Calculated properties

Calculations on a surface Ru atom (bonded to 6 Al and 4 Ru, and to O of the adsorbate; 0.1 Å above the adsorbate-free surface's top heavy atom; one of 2 alike) beside reacted N2O (split into N2 (on Ru) and O (on Al and Ru)) on bare RuAl (110) substrate (surface coverage 1.00 nm⁻²) with r2SCAN+rVV10 (remark: other products may be lower) yield a shortest bond length Ru-Al of 2.55 Å, a longest bond length Ru-Al of 2.76 Å, a shortest bond length Ru-Ru of 2.92 Å, a longest bond length Ru-Ru of 3.02 Å and a bond length Ru-O (to the adsorbate) of 2.02 Å.